Computed values

* BiMn2 (space group P4/nmm): LDA (remark: not the ground state) magnetization M 2.39 Bohr magnetons per atom
* Mg3VO4 (space group P2/c), -3.6% biaxial strain in the (100) plane: r2SCAN0 magnetization M 0.00 Bohr magnetons per atom
* Pt8Mn (space group I4/mmm), +6.75% shear deformation between [100] and [001]: HSE06 magnetization M 0.79 Bohr magnetons per atom
* MnCo2Al3 (space group Cmmm): HSE06 (remark: not the ground state) magnetization M 0.00 Bohr magnetons per atom